Simulation summary

compound; symmetry; system; theory; remark; result; experiment
InTe; I4/mcm; Er substituting for In (4-fold site), 1 in 16; r²SCAN; -; substitution energy -2.53 eV; -
Cu3Ni(110); P4/mmm; 3.5 Å film; r²SCAN; -; "spin polarisation near the Fermi level -58.75 %; largest spin moment on one atom 0.730 μB"; -
MnTi2Ba3O9; P-3m1; neutral V(Ba) (site 2 of 2), 30-atom cell; r²SCAN; doubtful; theoretical widest gap near the Fermi level 1.011 eV; -
AuK5I4; I4/mmm; neutral Li(i), 30-atom cell, from the pure elements; SCAN; doubtful: it includes the strain energy of another functional's geometry; formation energy 0.94 eV; -
FeMn2GeN; I4/mcm; -; r²SCAN; doubtful: a missing or small moment may come from starting with too little spin, or none; formation energy 0.07 eV/atom; -
TaB2; P-3m1; Rh substituting for Ta, 1 in 18; r²SCAN; -; density of states within about 0.4 eV of the Fermi level 0.257 states/eV per atom; -
Fe2LaSi; R-3m; -; HSE; -; theoretical band gap 0.00 eV; -
Al3PtMg3Ge2; P-62m; Si(Ge), 1 in 6; r²SCAN; doubtful; density of states within about 0.4 eV of the Fermi level 0.229 states/eV per atom; -
Al2Ta4ZrHfC8; P1; -; MACE-MPA-0 (machine-learned potential); -; formation energy -0.45 eV/atom; -
PdNbTiHf(110); P4mm; 9.2 Å film; r²SCAN; -; "mean distance to the nearest neighbour 2.705 Å; distance between the film's outermost nuclei 7.045 Å; shortest distance between two atoms 2.664 Å"; -
In3AuZr4; P4/mmm; neutral Au(In) (site 1 of 2), 32-atom cell; HSE; -; density of states within about 0.4 eV of the Fermi level 0.557 states/eV per atom; -
RuSr2H6(110); Fm-3m; 5.3 Å film; HSE; -; electron affinity 1.48 eV; -
Ga8PAs7; I-42m; Sn substituting for Ga (next to 3 As and 1 P), 1 in 16; PET-MAD-S 1.6+D3(BJ) (machine-learned potential); -; substitution energy 0.93 eV; -
Ni2PtFe3; P4/mmm; -; SevenNet-0 (machine-learned potential); -; "elastic constant C44 62.64 GPa; Poisson's ratio (Hill average) 0.369; longitudinal speed of sound in a polycrystal 4.933 km/s; transverse speed of sound in a polycrystal 2.247 km/s; elastic Debye temperature 327.2 K"; -
Co10Fe3Mn; Pm; -; MACE-MPA-0 (machine-learned potential); -; formation energy 0.06 eV/atom; -
GaZn2Rh4Ti; P4/mmm; neutral Zn(Ga), 32-atom cell; r²SCAN; -; "mean outward shift of the defect site's first shell of neighbours 0.020 Å; largest shift of a host atom 0.025 Å"; -
TiPt4S3Se7; Cm; -; r²SCAN; -; density of states within about 0.4 eV of the Fermi level 0.138 states/eV per atom; -
Hf2Ge; I4/mcm; (101) surface, 6.1 Å film; GGA-PBEsol; -; work function 3.53 eV; -
Al2CaSiO6; Cc; Cd(Al) (4-fold site), 1 in 8; r2SCAN0; -; "theoretical widest gap near the Fermi level 3.479 eV; theoretical gap between filled and empty levels 3.128 eV; net spin moment of the cell 1 μB; largest spin moment on one atom 0.756 μB"; -
ilmenite-type TiNiO3; -; -; N12; not the ground state; largest spin moment on one atom 1.466 μB; ordered moment 2.2 μB (trigonal, for Ni, 4.2 K)
Pt9Mn2Hf; P4/mmm; -; GGA-PBEsol; -; bulk modulus 250 GPa; -
Pd3IrAs8(0001); R-3; 10.4 Å film; GGA-PBEsol; -; surface energy 1.32 J/m2; -
Mn3CeBa4O12; R-3m; P(O) (6-fold site), 1 in 36; TASK; not the ground state; "net spin moment of the cell 27.98 μB; largest spin moment on one atom 3.072 μB"; -
Ba2SrIn2P4; C2/m; -; GGA-PBEsol; -; formation energy -0.82 eV/atom; -
WNbS2Se2; Cm; neutral Cu(i), 24-atom cell, from the pure elements; rVV10; -; formation energy -0.12 eV; -
half-Heusler CoNbGe; -; -; HSE; -; mean electron effective mass 1.21 m_e; -
FeScSi; -; (100) slab, about 10 Å thick (on the ordered crystal's own axes), with Ni for the outermost Fe; GGA-PBEsol; -; work function 4.18 eV; -
IrCuGeS4; Imma; neutral H(i), 28-atom cell, from the pure elements; HSE; doubtful: it includes the strain energy of another functional's geometry; formation energy 1.54 eV; -
WMgO4; C2/c; nanosheet, 1 layer; PET-OMat-S+D3(BJ) (machine-learned potential); -; cleavage energy 0.40 J/m2; -
PuRb2Cl6; P-3m1; -; PBEsol+U; -; largest spin moment on one atom 4.005 μB; -
GaNi2Ti2; P4/mbm; -; MACE-MPA-0 (machine-learned potential); without LO-TO splitting; highest zone-center phonon frequency 266 cm-1; -
W2NbTa; F-43m; Zr(Nb), 1 in 8; BLYP; -; density of states within about 0.4 eV of the Fermi level 0.728 states/eV per atom; -